With r2SCAN meta-GGA, we obtain for Ti$_{2}$YSi$_{2}$ in No. 139 an elastic shear modulus of 69.7 GPa, a Young's modulus (Y) of 173 GPa, a transverse contraction ratio of 0.24, a calculated density of 4.32 g/cm^3, a modulus of hydrostatic compression of 110 GPa and an A^U of 0.46.

With r2SCAN meta-GGA, we obtain for Ag$_{3}$LiO$_{2}$ in No. 72 an elastic shear modulus of 21.5 GPa, a Young's modulus (Y) of 59.1 GPa, a transverse contraction ratio of 0.38, a calculated density of 7.18 g/cm^3, a modulus of hydrostatic compression of 79.0 GPa and an A^U of 1.3. Experimentally, it has a density of 7.04 g/cm³.

Calculations on Li3AlF6 in Pna21 with r2SCAN meta-GGA yield an elastic shear modulus of 38.6 GPa, a Young's modulus (Y) of 97.2 GPa, a transverse contraction ratio of 0.26, a calculated density of 2.87 g/cm^3, a modulus of hydrostatic compression of 66.4 GPa and an A^U of 0.20.

With r2SCAN meta-GGA, we obtain for LaPt2Al5 in Immm an elastic shear modulus of 60.2 GPa, a Young's modulus (Y) of 152 GPa, a transverse contraction ratio of 0.26, a calculated density of 7.38 g/cm^3, a modulus of hydrostatic compression of 108 GPa and an A^U of 0.14.

Calculations on Pd4Pt3Zn2 in C2/m with r2SCAN meta-GGA yield an elastic shear modulus of 56.9 GPa, a Young's modulus (Y) of 156 GPa, a transverse contraction ratio of 0.37, a calculated density of 14.4 g/cm^3, a modulus of hydrostatic compression of 198 GPa and an A^U of 1.0.

With r2SCAN+U+rVV10, we obtain for MoVO$_{5}$ in No. 8 an elastic shear modulus of 45.6 GPa, a Young's modulus (Y) of 119 GPa, a transverse contraction ratio of 0.30, a calculated density of 4.18 g/cm^3, a modulus of hydrostatic compression of 80.6 GPa and an A^U of 1.7.

Calculations on LaSeF in No. 194 with r2SCAN meta-GGA yield an elastic shear modulus of 45.0 GPa, a Young's modulus (Y) of 115 GPa, a transverse contraction ratio of 0.28, a calculated density of 6.18 g/cm^3, a modulus of hydrostatic compression of 82.8 GPa and an A^U of 0.14.

With r2SCAN+rVV10, we obtain for MgCsI$_{3}$ in No. 194 an elastic shear modulus of 4.7 GPa, a Young's modulus (Y) of 12.7 GPa, a transverse contraction ratio of 0.36, a calculated density of 4.46 g/cm^3, a modulus of hydrostatic compression of 15.3 GPa and an A^U of 15.

With r2SCAN meta-GGA, we obtain for Pd$_{4}$Sc$_{3}$Ge$_{2}$Si$_{2}$ in No. 71 an elastic shear modulus of 72.9 GPa, a Young's modulus (Y) of 186 GPa, a transverse contraction ratio of 0.28, a calculated density of 6.95 g/cm^3, a modulus of hydrostatic compression of 141 GPa and an A^U of 0.09.

With r2SCAN+U, we obtain for MnTmO$_{3}$ in No. 62 an elastic shear modulus of 79.8 GPa, a Young's modulus (Y) of 209 GPa, a transverse contraction ratio of 0.31, a calculated density of 8.20 g/cm^3, a modulus of hydrostatic compression of 183 GPa and an A^U of 0.25.

With r2SCAN meta-GGA, we obtain for ZnIr$_{4}$Y$_{2}$Ge$_{3}$ in No. 115 an elastic shear modulus of 40.5 GPa, a Young's modulus (Y) of 113 GPa, a transverse contraction ratio of 0.39, a calculated density of 11.6 g/cm^3, a modulus of hydrostatic compression of 171 GPa and an A^U of 0.37.

Calculations on PdNi in No. 12 with r2SCAN meta-GGA yield an elastic shear modulus of 63.0 GPa, a Young's modulus (Y) of 170 GPa, a transverse contraction ratio of 0.35, a calculated density of 10.6 g/cm^3, a modulus of hydrostatic compression of 189 GPa and an A^U of 1.7.

Calculations on Sc4InAlN2 in P-6m2 with r2SCAN meta-GGA yield an elastic shear modulus of 79.3 GPa, a Young's modulus (Y) of 192 GPa, a transverse contraction ratio of 0.21, a calculated density of 4.36 g/cm^3, a modulus of hydrostatic compression of 111 GPa and an A^U of 0.02.

With r2SCAN meta-GGA, we obtain for CeMnNi4 in F-43m an elastic shear modulus of 63.5 GPa, a Young's modulus (Y) of 166 GPa, a transverse contraction ratio of 0.31, a calculated density of 8.64 g/cm^3, a modulus of hydrostatic compression of 146 GPa and an A^U of 0.22.

Calculations on Al$_{3}$Ba$_{4}$Si in No. 25 with r2SCAN meta-GGA yield an elastic shear modulus of 15.2 GPa, a Young's modulus (Y) of 38.0 GPa, a transverse contraction ratio of 0.25, a calculated density of 3.73 g/cm^3, a modulus of hydrostatic compression of 24.4 GPa and an A^U of 0.75.

Calculations on Zn$_{5}$Ir$_{3}$ in No. 65 with r2SCAN meta-GGA yield an elastic shear modulus of 65.7 GPa, a Young's modulus (Y) of 177 GPa, a transverse contraction ratio of 0.35, a calculated density of 13.7 g/cm^3, a modulus of hydrostatic compression of 193 GPa and an A^U of 1.2.